Computed values

- amorphous Al2O3 with 7.2 OH per nm², surface Al atom (bonded to 4 O, and to C of the adsorbate; 1.5 Å below the adsorbate-free surface's top heavy atom) beside intact adsorbed CH2, coverage 0.90 per nm²: r²SCAN ΔSCF on r²SCAN+rVV10 geometries (remark: one small patch, and a learned potential made the glass; the surface is metastable, as it has a lower form; at best metastable, as a reacted form is lower; a bond of the surface opens) binding energy offset of the aluminum 2p3/2 photoemission peak from the substrate's own peak 0.19 eV, initial-state term of ΔEB(Al 2p3/2) relative to the substrate line 0.04 eV, final-state (screening) contribution to the Al 2p3/2 binding energy shift from the substrate line 0.15 eV